DFT results

When Mg3CdTa4Cu16 (P-43m) is calculated with PET-OMAD-S (machine-learned potential), the formation energy is 0.07 eV per atom.
We ran r²SCAN on Cd2SnPbP3Sb (P1) and found that its formation energy is -0.05 eV per atom.
When NaLa2TlSe4 (P2/m) is calculated with WC, the formation energy is -1.61 eV per atom.
We ran r²SCAN on Rb2NbF2Br4 (C2/m) and found that its formation energy is -2.19 eV per atom.
When Rh8Ni6SnGe (Cmmm) is calculated with MACE-MPA-0 (machine-learned potential), the formation energy is -0.10 eV per atom.
When TaNi2P2 (P-3m1) is calculated with PET-OMat-S (machine-learned potential), the formation energy is -0.60 eV per atom.
We ran r²SCAN on La2GaAl2Ge (P-6m2) and found that its formation energy is -0.75 eV per atom.
We ran HSE on TiMn2Ga5 (I4/mmm) (remark: doubtful: it includes the strain energy of another functional's geometry) and found that its formation energy is -0.19 eV per atom.